Al₃AuIr₂Zr₃ (P6̄2m, #189), 193Ir Mössbauer resonance by r2SCAN meta-GGA -> quadrupole splitting (QS) at the Ir site 7.11 mm/s, electric field gradient V_zz at Ir 46.1 ×10²¹ V/m², η_Q(Ir) 0.00
Au6Zn12Sn (R-3m), 197Au Mössbauer spectrum by r2SCAN meta-GGA -> quadrupole splitting (QS) at the Au site 0.78 mm/s, electric field gradient V_zz at Au 7.16 ×10²¹ V/m², η_Q(Au) 0.39